crystal, symmetry, case, functional, remark, result
simple cubic barium bismuthate, -, -, r2SCAN, "doubtful: the cells may differ in a second way, such as a distortion that only some of them made, so their differences needn't come from the stated change", electronic density of states near the Fermi level (within about 0.4 eV) 0.141 states/eV per atom
Y3Ni2Hg3, "P-62m, hexagonal", -, AM05, doubtful: it includes the strain energy of another functional's geometry, E_form -0.50 eV per atom
Au3In2, P-3m1, -0.8% biaxial strain in the (10-10) plane, PBEsol, -, electronic density of states near the Fermi level (within about 0.2 eV) 0.269 states/eV per atom; ΔE vs. the undeformed cell -0.143 meV/atom; avg. in-plane stress (+ = tension) -0.109 GPa
InGa4Al2P7, "R3m, rhombohedral", -, SevenNet-0 (machine-learned potential), -, frequency of the lowest Γ-point optical mode (negative values denote imaginary frequencies) 34.98 cm^-1